Q: What does PBE give for a sheet of WSeTe (+3% biaxial strain in its plane) (remark: doubtful)?
A: The electron affinity χ is 3.7 eV.